r2SCAN+U (on a learned potential's structures, which DFT didn't relax again where its forces were small, with any size correction from that potential's own relaxations) run on monoclinic O4 V1 Zr1 [#13] (remark: here with no correction for the supercell's size) finished: Em (O vacancy, 3D) = 0.90 eV
r2SCAN (on a learned potential's structures, which DFT didn't relax again where its forces were small, with any size correction from that potential's own relaxations) run on cuspidine-type La₄Ga₂O₉, ion: O, by: vacancy, directions: 3 (remark: here with no correction for the supercell's size) finished: Em (O vacancy, 3D) = 1.23 eV
r2SCAN (on a learned potential's structures, which DFT didn't relax again where its forces were small, with any size correction from that potential's own relaxations) run on cubic double perovskite Ba₂ZnWO₆ finished: Em (O vacancy, 3D) = 1.42 eV
r2SCAN+U (on a learned potential's structures, which DFT didn't relax again where its forces were small, with any size correction from that potential's own relaxations) run on orthorhombic LaCrO₃, ion: O, by: vacancy, directions: 3 (remark: here with no correction for the supercell's size) finished: Em (O vacancy, 3D) = 1.00 eV
r2SCAN+U (on a learned potential's structures, which DFT didn't relax again where its forces were small, with any size correction from that potential's own relaxations) run on rhombohedral Ni1 O3 Sn1 [#148] finished: Em (O vacancy, 3D) = 1.22 eV
r2SCAN+U (on a learned potential's structures, which DFT didn't relax again where its forces were small, with any size correction from that potential's own relaxations) run on monoclinic CuMnO₂ (remark: here with no correction for the supercell's size) finished: Em (O vacancy, 3D) = 2.16 eV
r2SCAN+U (on a learned potential's structures, which DFT didn't relax again where its forces were small, with any size correction from that potential's own relaxations) run on La2NiTiO6 [P21/c], ion: O, by: vacancy, directions: 3 (remark: here with no correction for the supercell's size) finished: Em (O vacancy, 3D) = 0.93 eV
r2SCAN (on a learned potential's structures, which DFT didn't relax again where its forces were small, with any size correction from that potential's own relaxations) run on orthorhombic Al2 O4 Pb1 [#40], ion: O, by: vacancy, directions: 3 (remark: here with no correction for the supercell's size) finished: Em (O vacancy, 3D) = 1.76 eV
r2SCAN (on a learned potential's structures, which DFT didn't relax again where its forces were small, with any size correction from that potential's own relaxations) run on orthorhombic GdScO₃ (remark: here with no correction for the supercell's size) finished: Em (O vacancy, 3D) = 0.64 eV
r2SCAN (on a learned potential's structures, which DFT didn't relax again where its forces were small, with any size correction from that potential's own relaxations) run on tetragonal Ba2 O4 Sn1 [#123], ion: O, by: vacancy, directions: 3 finished: Em (O vacancy, 3D) = 1.42 eV
r2SCAN+U (on a learned potential's structures, which DFT didn't relax again where its forces were small, with any size correction from that potential's own relaxations) run on orthorhombic Ge1 Ni1 O4 Zn1 [#74], ion: O, by: vacancy, directions: 3 (remark: here with no correction for the supercell's size) finished: Em (O vacancy, 3D) = 1.27 eV
r2SCAN (on a learned potential's structures, which DFT didn't relax again where its forces were small, with any size correction from that potential's own relaxations) run on Ruddlesden–Popper Ba₃Sn₂O₇, ion: O, by: vacancy, directions: 3 finished: Em (O vacancy, 3D) = 2.44 eV
r2SCAN (on a learned potential's structures, which DFT didn't relax again where its forces were small, with any size correction from that potential's own relaxations) run on orthorhombic Au1 La1 O3 [#57] (remark: here with no correction for the supercell's size) finished: Em (O vacancy, 3D) = 1.43 eV
r2SCAN (on a learned potential's structures, which DFT didn't relax again where its forces were small, with any size correction from that potential's own relaxations) run on monoclinic O5 Sr2 Y2 [#12] finished: Em (O vacancy, 3D) = 2.33 eV
r2SCAN (on a learned potential's structures, which DFT didn't relax again where its forces were small, with any size correction from that potential's own relaxations) run on M-YTaO₄ (remark: here with no correction for the supercell's size) finished: Em (O vacancy, 3D) = 0.86 eV
r2SCAN (on a learned potential's structures, which DFT didn't relax again where its forces were small, with any size correction from that potential's own relaxations) run on AlRuO4 [P21/c] finished: Em (O vacancy, 3D) = 1.96 eV
r2SCAN (on a learned potential's structures, which DFT didn't relax again where its forces were small, with any size correction from that potential's own relaxations) run on orthorhombic Gd1 In1 O3 [#62], ion: O, by: vacancy, directions: 3 (remark: here with no correction for the supercell's size) finished: Em (O vacancy, 3D) = 0.58 eV
r2SCAN (on a learned potential's structures, which DFT didn't relax again where its forces were small, with any size correction from that potential's own relaxations) run on GaAl7O12 [R-3] finished: Em (O vacancy, 3D) = 1.85 eV
r2SCAN (on a learned potential's structures, which DFT didn't relax again where its forces were small, with any size correction from that potential's own relaxations) run on BaY2O4 [Pnma] finished: Em (O vacancy, 3D) = 1.38 eV
r2SCAN (on a learned potential's structures, which DFT didn't relax again where its forces were small, with any size correction from that potential's own relaxations) run on CsTaB2O6 [Pmn21] finished: Em (O vacancy, 3D) = 2.26 eV
r2SCAN+U (on a learned potential's structures, which DFT didn't relax again where its forces were small, with any size correction from that potential's own relaxations) run on orthorhombic Fe2 O5 Ti1 [#63] (remark: here with no correction for the supercell's size) finished: Em (O vacancy, 3D) = 1.64 eV
r2SCAN (on a learned potential's structures, which DFT didn't relax again where its forces were small, with any size correction from that potential's own relaxations) run on monoclinic InNbO₄, ion: O, by: vacancy, directions: 3 (remark: here with no correction for the supercell's size) finished: Em (O vacancy, 3D) = 1.72 eV
r2SCAN+U (on a learned potential's structures, which DFT didn't relax again where its forces were small, with any size correction from that potential's own relaxations) run on rhombohedral Cu1 Nb1 O3 [#161], ion: O, by: vacancy, directions: 3 finished: Em (O vacancy, 3D) = 0.62 eV
r2SCAN (on a learned potential's structures, which DFT didn't relax again where its forces were small, with any size correction from that potential's own relaxations) run on Hf3SnO8 [P2], ion: O, by: vacancy, directions: 3 finished: Em (O vacancy, 3D) = 1.19 eV
r2SCAN (on a learned potential's structures, which DFT didn't relax again where its forces were small, with any size correction from that potential's own relaxations) run on orthorhombic CaHfO3 [Pnma] finished: Em (O vacancy, 3D) = 0.75 eV
r2SCAN (on a learned potential's structures, which DFT didn't relax again where its forces were small, with any size correction from that potential's own relaxations) run on double perovskite Sr₂InTaO₆ (remark: here with no correction for the supercell's size) finished: Em (O vacancy, 3D) = 0.98 eV
r2SCAN (on a learned potential's structures, which DFT didn't relax again where its forces were small, with any size correction from that potential's own relaxations) run on LiNbO3-type ZnGeO₃ [#161], ion: O, by: vacancy, directions: 3 finished: Em (O vacancy, 3D) = 0.78 eV
r2SCAN+U (on a learned potential's structures, which DFT didn't relax again where its forces were small, with any size correction from that potential's own relaxations) run on tetragonal As2 Ni1 O4 [#135] (remark: here with no correction for the supercell's size) finished: Em (O vacancy, 3D) = 1.47 eV
r2SCAN (on a learned potential's structures, which DFT didn't relax again where its forces were small, with any size correction from that potential's own relaxations) run on tetragonal SrHfO₃ [#140] finished: Em (O vacancy, 3D) = 0.70 eV
r2SCAN+U (on a learned potential's structures, which DFT didn't relax again where its forces were small, with any size correction from that potential's own relaxations) run on cubic Cu3 O12 Sn4 Sr1 [#204] finished: Em (O vacancy, 3D) = 0.97 eV
r2SCAN (on a learned potential's structures, which DFT didn't relax again where its forces were small, with any size correction from that potential's own relaxations) run on Ti3Sn7O20 [Cmmm] finished: Em (O vacancy, 3D) = 1.68 eV
r2SCAN+rVV10 (on a learned potential's structures, which DFT didn't relax again where its forces were small, with any size correction from that potential's own relaxations) run on monoclinic K2 O9 Ti4 [#12] finished: Em (O vacancy, 3D) = 3.78 eV